a van der Waals heterostructure of monolayer MoSe2 on polar monolayer In2S3 (α-In2Se3 structure) (2×2 on √3×√3 cells, rotated by 30°, the polar layer strained to fit) was studied in r²SCAN+rVV10 (remark: not checked against measurements), where its magnitude of the dipole-induced potential step across an isolated α-In2Se3-type In2S3 layer on this lattice equals 1.664 V.